According to HSE06, the orthorhombic TaMoO₄ (100) surface [Cmmm, no. 65] (6.9-Å-thick slab) has a work function of 4.1 eV.
At the PBEsol level, the (11-20) surface of SnGe3C2 [P3m1] (7.2 Å film) shows a work function of 4.7 eV.
At the r2SCAN level, the (100) surface of Fe2TlSe2 [I4/mmm] (5.4 Å film) shows a work function of 4.3 eV.
At the r2SCAN level, a thin film exposing the (001) face of SrIr₄Ga₂Ge₄ (≈9-Å-thick layer with the outermost Ge substituted by Sn, indices in the ordered crystal's lattice basis) shows a work function of 4.7 eV.
According to LDA, the orthorhombic Ag₂Cu₇ (110) surface [Immm, no. 71] (4.2-Å-thick slab) has a work function of 5.1 eV.
At the PBEsol level, the rhombohedral AuCu₂Sn₄ (0001) surface [R-3m, no. 166] (8.9-Å-thick slab) shows a work function of 4.4 eV.
According to HSE03, the (10-10) surface of MgLaCu2 [P63/mmc] (11.9 Å film) has a work function of 2.9 eV.
According to PBEsol, the hexagonal Hf₄AuSnN₂ (11-20) surface [P-6m2, no. 187] (4.8-Å-thick slab) has a work function of 3.6 eV.
According to mBEEF, the tetragonal ZrPdAg (110) surface [I4mm, no. 107] (12.3-Å-thick slab) has a work function of 4.3 eV.
At the vdW-DF3-opt2 level, the orthorhombic ScNiP (010) surface [Pnma, no. 62] (7.4-Å-thick slab) shows a work function of 4.2 eV.
According to PBEsol, the tetragonal RuCo₄Al₅ (110) surface [P4/mmm, no. 123] (8.1-Å-thick slab) has a work function of 4.9 eV.
According to rVV10, an atomically thin sheet of monoclinic VSn₃SSe₇ [Pm, no. 6] (1-layer) has a work function of 5.7 eV.